At the rev-vdW-DF2 level, (CH3)2NNH2 adsorbed on PF3-precovered Ru(0001) with 2.9 PF3 per nm² (slab area 1.02 × 10⁻¹⁴ cm² per cell) shows an adsorbate net charge from Bader charge analysis of 0.28 e, a work-function difference between the surface with and without the adsorbate of -1.05 eV and a highest harmonic vibrational frequency of the adsorbate of 3377 1/cm.

According to r2SCAN+rVV10, trimethylindium adsorbed on clean TaC(100) (molecular adsorption, coverage 0.78 nm⁻²) has a Q_Bader(adsorbate), net of -0.12 e and a ΔΦ_ads of -0.11 eV.

At the rev-vdW-DF2 level, CH2OH on Ir(111) in the presence of preadsorbed EtCp (1.9 ligands/nm²) (slab area 1.61 × 10⁻¹⁴ cm² per cell) shows an adsorbate net charge from Bader charge analysis of -0.16 e, a work-function difference between the surface with and without the adsorbate of 0.03 eV and a highest harmonic vibrational frequency of the adsorbate of 3354 1/cm.

According to r2SCAN+rVV10, H2O2 adsorbed on bare In0.5Ga0.5As(110) (coverage 0.69 per nm², intact) (remark: the alloy is an ordered stand-in; at best metastable, as a reacted form is lower in r2SCAN+rVV10) has a Q_Bader(adsorbate), net of -0.07 e and a VL shift upon adsorption of 0.11 eV.

According to r2SCAN+rVV10, pyridine adsorbed on InP(100)-(2×2), ending in P dimers with one H each (molecular adsorption, coverage 0.72 nm⁻²) has a Q_Bader(adsorbate), net of 0.03 e and a VL shift upon adsorption of -0.76 eV.

At the r2SCAN+rVV10 level, adsorbed TDMAHf on an adsorbate-free GaP(110) surface (molecular adsorption, coverage 0.80 nm⁻²) shows a Q_Bader(adsorbate), net of 0.16 e and a VL shift upon adsorption of -1.34 eV.

According to rev-vdW-DF2, MoF5 on the Si-terminated (112) surface of tetragonal MoSi2 bearing 3.2 N(CH3)2 species per nm² (slab area 1.24 × 10⁻¹⁴ cm² per cell) (remark: an adsorbed state may be short-lived; it may split as it lands) has an adsorbate net charge from Bader charge analysis of -1.94 e, a work-function difference between the surface with and without the adsorbate of 0.60 eV and a highest harmonic vibrational frequency of the adsorbate of 604 1/cm.

According to rev-vdW-DF2, Ni(CO)4 adsorbed on Si-terminated NiSi2(111) precovered with 15.6 Si per nm² (1.15 nm² cell) has an adsorbate net charge from Bader charge analysis of -0.06 e, a work-function difference between the surface with and without the adsorbate of -0.12 eV and a highest harmonic vibrational frequency of the adsorbate of 2097 1/cm.

At the rev-vdW-DF2 level, CN(ads) on (Al,Co)-terminated CoAl(110) with Al(CH3)(ads) already present at 6.6 nm⁻² (slab area 0.91 × 10⁻¹⁴ cm² per cell) (remark: the program warned about an electronic state) shows an adsorbate net charge from Bader charge analysis of -1.04 e, a work-function difference between the surface with and without the adsorbate of 0.06 eV and a highest harmonic vibrational frequency of the adsorbate of 1804 1/cm.

At the rev-vdW-DF2 level, the Rh–cyclo[C(CH2)CHCHCHCH] fragment on the Rh(211) surface carrying 5.6 preadsorbed O atoms per nm² (slab area 1.07 × 10⁻¹⁴ cm² per cell) (remark: the search may have missed a lower arrangement of the layer) shows an adsorbate net charge from Bader charge analysis of 0.31 e, a work-function difference between the surface with and without the adsorbate of -1.09 eV and a highest harmonic vibrational frequency of the adsorbate of 3158 1/cm.

At the rev-vdW-DF2 level, I atom on Ni-terminated δ-Ni2Si(100) with axes b < a < c and a precoverage of 13.4 Si atoms nm⁻² (slab area 1.05 × 10⁻¹⁴ cm² per cell) (remark: the surface itself rearranges) shows an adsorbate net charge from Bader charge analysis of -0.47 e, a work-function difference between the surface with and without the adsorbate of -0.05 eV and a highest harmonic vibrational frequency of the adsorbate of 138 1/cm.

At the r2SCAN+rVV10 level, NH2/a-HfO2, clean amorphous surface (molecular adsorption, coverage 0.84 nm⁻²) (remark: one small patch, and a learned potential made the glass) shows a Q_Bader(adsorbate), net of -0.09 e, a VL shift upon adsorption of -0.46 eV and a magnitude of the net Hirshfeld spin moment on the adsorbate of 0.71 Bohr magnetons.

According to rev-vdW-DF2, SiHI2 on Si-terminated CoSi2(111) with 0.7 iPr-DAD nm⁻² preadsorbed (1.49 nm² cell, iPr-dad: 1,4-diisopropyl-1,4-diazabutadiene) has an adsorbate net charge from Bader charge analysis of -0.20 e, a work-function difference between the surface with and without the adsorbate of 0.48 eV and a highest harmonic vibrational frequency of the adsorbate of 2082 1/cm.

According to r2SCAN+rVV10, GaMe3 adsorbed on bare IrO2(110) (coverage 0.83 per nm², intact) (remark: distant slab atoms move, so it may depend on the cell's size; the thin slab distorts; at best metastable, as a reacted form is lower in r2SCAN+rVV10) has a Q_Bader(adsorbate), net of 0.39 e and a ΔΦ_ads of -1.27 eV.

According to rev-vdW-DF2, surface-bound PH2 on aluminum-terminated NiAl(100) has an adsorbate net charge from Bader charge analysis of -0.84 e, an adsorption-induced work function change at a coverage of one adsorbate per 1.0 nm² of -0.24 eV and a highest harmonic vibrational frequency of the adsorbate of 2319 1/cm.

At the rev-vdW-DF2 level, CH3 adsorbed on Si-terminated PtSi(011) (axes b < a < c) precovered with 3.8 CH3 per nm² (1.58 nm² cell) shows an adsorbate net charge from Bader charge analysis of -0.64 e, a work-function difference between the surface with and without the adsorbate of -0.11 eV and a highest harmonic vibrational frequency of the adsorbate of 3023 1/cm.

At the r2SCAN+rVV10 level, CO2 on GaN(0001) where each top Ga atom carries either OH (three in four) or H2O (one in four) (molecular adsorption, coverage 0.95 nm⁻²) (remark: the slab has an unscreened polarization field; the surface is metastable, as it has a lower form; at best metastable, as a reacted form is lower in r2SCAN+rVV10) shows a Q_Bader(adsorbate), net of -0.01 e and a VL shift upon adsorption of 0.00 eV.

At the rev-vdW-DF2 level, Ni(cyclo[CCHCHCHCH])(CH2CHCH2) adsorbed at Ni2Al3(10-11) terminated by Al (remark: an adsorbate's ring lies on the surface, and has nearly left its metal) shows an adsorbate net charge from Bader charge analysis of -2.87 e, an adsorption-induced work function change at a coverage of one adsorbate per 1.21 nm² of 0.05 eV and a highest harmonic vibrational frequency of the adsorbate of 3125 1/cm.

At the rev-vdW-DF2 level, HI* on I-precovered Mo(321), 5.4 I nm⁻² (slab area 1.11 × 10⁻¹⁴ cm² per cell) shows an adsorbate net charge from Bader charge analysis of -0.02 e, a work-function difference between the surface with and without the adsorbate of 0.05 eV and a highest harmonic vibrational frequency of the adsorbate of 2105 1/cm.

At the rev-vdW-DF2 level, Si2Cl6 coadsorbed with a pre-existing acetylacetonate adlayer (1.9 acac per nm²) on a Ni/Si-terminated NiSi(111) slab (1.54 nm² cell, acac: acetylacetonate) shows an adsorbate net charge from Bader charge analysis of -0.03 e, a work-function difference between the surface with and without the adsorbate of 0.16 eV and a highest harmonic vibrational frequency of the adsorbate of 595 1/cm.

At the r2SCAN+rVV10 level, adsorption structure of SiH3(NiPr2) on bare, non-hydroxylated β-Si3N4(0001) (molecular adsorption, coverage 0.67 nm⁻²) (remark: the surface is metastable, as it has a lower form; at best metastable, as a reacted form is lower in r2SCAN+rVV10) shows a Q_Bader(adsorbate), net of 0.07 e and a VL shift upon adsorption of -1.47 eV.

According to r2SCAN+rVV10, EtOH adsorbed on bare WC(0001), ending in W (molecular adsorption, coverage 1.14 nm⁻²) has a Q_Bader(adsorbate), net of -0.01 e and a ΔΦ_ads of -1.14 eV.

At the rev-vdW-DF2 level, the CH3N(CH2)CH3 adsorbate on the Al/Ru-terminated RuAl(110) facet shows an adsorbate net charge from Bader charge analysis of -0.24 e, an adsorption-induced work function change at a coverage of one adsorbate per 1.01 nm² of -1.11 eV and a highest harmonic vibrational frequency of the adsorbate of 3043 1/cm.

At the rev-vdW-DF2 level, AlCl3(ads) on (Al,Rh)-terminated RhAl(110) with CH2CHCH2(ads) already present at 3.0 nm⁻² (slab area 1.01 × 10⁻¹⁴ cm² per cell) shows an adsorbate net charge from Bader charge analysis of -0.16 e, a work-function difference between the surface with and without the adsorbate of 1.10 eV and a highest harmonic vibrational frequency of the adsorbate of 440 1/cm.